{"compound": "CuAu₃Hf₂", "space_group": "P4mm, No. 99", "system": "(110) slab, 7.4 Å thin film", "method": "r2SCAN meta-GGA", "surface energy [J/m^2]": 1.3}
{"compound": "ordered ZnSe₀.₂₅Te₀.₇₅", "space_group": "Cm, No. 8", "method": "DD-r2SCANH", "theoretical energy gap [eV]": 2.0}
{"compound": "PdRaO₂", "space_group": "Cmcm, No. 63", "system": "neutral V_Pd, 32 atoms per supercell", "method": "DFT (PBEsol)", "remark": "doubtful: the moment doesn't fit the electron count, so bands are partly filled on this k-mesh", "total magnetic moment per cell [μ_B]": 1.258, "maximum spin magnetic moment on a single atom [μ_B]": 0.233}
{"compound": "CuCaO₂", "space_group": "P4/mmm, No. 123", "system": "K_Ca, 1-in-8 replacement", "method": "TM", "density of states within about 0.4 eV of the Fermi energy [states/eV per atom]": 0.228}
{"compound": "Mn₄VTi₃", "space_group": "P4/mmm, No. 123", "method": "r2SCAN meta-GGA", "remark": "doubtful: the average over energy may be far from the value at the Fermi level itself, and can even change the other way", "density of states within about 0.4 eV of the Fermi energy [states/eV per atom]": 1.027}
{"compound": "Au2Ag", "space_group": "Pnma", "method": "OFR2", "remark": "doubtful: it includes the strain energy of another functional's geometry", "heat of formation [eV/atom]": -0.1}
{"compound": "AlInSbAs", "space_group": "P3m1, No. 156", "system": "(112̄0) slab, 13.0 Å thin film", "method": "N12", "E_vac − E_CBM [eV]": 3.8}
{"compound": "Au2AgAl", "space_group": "P4/mmm", "system": "neutral Ag-on-Au antisite, 32-atom cell, from the pure elements", "method": "SCAN+rVV10", "remark": "doubtful: it includes the strain energy of another functional's geometry", "formation energy [eV]": 0.4}
{"compound": "ordered HfS₁.₅Se₀.₅", "space_group": "P2₁/m, No. 11", "system": "atomically thin sheet, 2L", "method": "HSE06+D3", "theoretical energy gap [eV]": 1.6}
{"compound": "InGeTe₃", "space_group": "P3̄1m, No. 162", "system": "atomically thin sheet, 4L", "method": "r2SCAN meta-GGA", "ionization energy [eV]": 5.4}
{"compound": "AlRhRuSi", "space_group": "F4̄3m, No. 216", "system": "(110) slab, 4.2 Å thin film", "method": "HSE12s", "electron work function [eV]": 4.7}
{"compound": "Ag₂Ni₄MgLi₁₁", "space_group": "Cm, No. 8", "method": "DFT (PBEsol)", "mass per unit volume [g/cm^3]": 3.723, "nearest-neighbor distance averaged over all atoms [Å]": 2.523, "lattice parameter along the a axis [Å]": 17.04, "lattice parameter b [Å]": 4.308, "cell length c [Å]": 7.254, "interaxial angle β in the conventional cell [deg]": 112.6}
{"compound": "CuCo₇", "space_group": "Fm3̄m, No. 225", "system": "neutral V_Co (next to 12 Co), Cu-rich limit, 32-atom supercell", "method": "r2SCAN+rVV10", "formation energy [eV]": 1.7}
{"compound": "Zr₅C₄N", "space_group": "C2/m, No. 12", "system": "neutral V_Zr (site 3 of 3), 30-atom cell, chemical potentials of the pure elements", "method": "SOGGA", "remark": "doubtful: it includes the strain energy of another functional's geometry", "formation energy [eV]": 9.6}
{"compound": "HfZr2", "space_group": "P6/mmm", "system": "(11-20) surface, 9.9 Å film", "method": "HSE12s+SOC", "density of states within about 0.2 eV of the Fermi energy [states/eV per atom]": 1.159}
{"compound": "Zn₂CdRb₂S₄", "space_group": "C2/m, No. 12", "system": "neutral V_Zn, 36-atom cell, chemical potentials of the pure elements", "method": "r2SCAN meta-GGA", "formation energy [eV]": 3.6}